Formula, Symmetry, Case, Method, Remark, Result
"monoclinic HfO₂(001) surface after amination, with 3.8 bridging NH₂ per nm² and 3.8 bridging OH per nm²", -, "band of the O-H stretch of hydrogen-bonded OH bonded to two Hf and Mo (one mode per cell) at the reacting site after the step N-H* + MoO2Cl2 → N-MoO2Cl* + HCl, supercell cross-section 1.1 nm²", r²SCAN+rVV10, the product may have lower forms, d_avg of the bonds involved in the stretching mode 0.971 Å; longitudinal Cartesian force constant between the bonded atoms 44.1 eV/Å²; H-bond length d(H···O) 2.07 Å
Zn replacing Si near the interface of an amorphous SiO₂ layer on amorphous InGaZnO₄, -, "layer: amorphous SiO₂, distance from interface 1: 1.0 Å, bonded atoms: 4 O", TASK, one site in one model; not converged with the cell's size; the same calculation in HSE06 missed its lab check, "disproportionation energy U_eff for 2 D^q → D^(q+1) + D^(q−1), q = -1 0.53 eV"
zinc-blende indium(III) phosphide, F4̄3m, "In_P, charge 0, spin 1, about C3v symmetry, nucleus: P with 4 In at 2.56 to 2.57 Å, 4.19 Å from the atom with the most spin, mean of 6 alike", r²SCAN on HSE06 geometries, -, spin-up minus spin-down electron count in the atom's Voronoi cell 0.073 electrons
a-La₂O₃, -, "reaction La-O + H2 → La-H + H-O of one molecule with one La-O bond, one typical bond, r = 2.41 Å, θ(La–O–La) = 104°/122° to it, nearest neighbors of attacked La: 7 O, of leaving O: 3 La", rev-vdW-DF2 on r²SCAN+rVV10 geometries, the same calculation in r2SCAN+rVV10 missed its lab check on reaction energies; a learned potential made the glass; other bonds change too; the search is unsure in glasses with a metal; the attacked bond doesn't fully break; includes a lasting rearrangement of the glass; the product is barely a minimum, ΔEr with respect to the isolated gas molecule and the empty glass host (exothermic if < 0) 1.05 eV
"Ti(OiPr)4 adsorbed on hydroxylated wurtzite ZnO(0001), with 5.6 bridging OH per nm²", -, "coverage 0.69 per nm², intact", r²SCAN+rVV10, "partly dissociated, with a bond stretched by over 18%; the slab has an unscreened polarization field; a bond of the surface opens", sum of the net atomic Bader charges over the adsorbate -0.28 e; vacuum level shift ΔE_vac due to adsorption 0.94 eV
gas-phase protolysis Pt(CH3)3Cp + HI → Pt(CH3)2CpI + CH4, -, -, PBE0-D3(BJ)//ωB97X-D3(BJ), the same calculation in ωB97M-V missed its lab check on activation energies, "TS enthalpy at 298 K relative to separated reactants (singlet pathway, step 1 of 2) 74.8 kJ mol⁻¹"
SiH₂I₂* dissociating to SiHI₂* + H* on Ni/Si-terminated NiSi(111) at 0.6 iPr-dad/nm², -, "1.54 nm² cell, iPr-dad: 1,4-diisopropyl-1,4-diazabutadiene", r²SCAN+rVV10//rev-vdW-DF2, "the same calculation in rev-vdW-DF2 missed its lab check on clean surfaces' barriers; a lower path, on which other bonds change too, may exist; further bonds break past the saddle", reverse reaction barrier with respect to separately adsorbed products 1.46 eV; transition-state energy referenced to the vapour-phase reactant -0.84 eV
"indium zinc oxide (amorphous, 2 In per 1 Zn)", -, "In atom (bonded to 6 O; 3.87 Å from the defect) at an O vacancy holding one H (charge -1; as H on metal; the missing O was bonded to 3 In; nearest metals In at 1.7 Å, In at 1.9 Å, In at 2.2 Å, In at 3.3 Å and In at 3.7 Å)", HSE06 on r²SCAN geometries, "such values missed their lab check, which had only other elements; a learned potential made the glass; it may ionize in a larger cell; metals trap two of the electrons, and in HSE06 such forms are almost never as stable as charge +1", ¹¹⁵In C_Q -323 MHz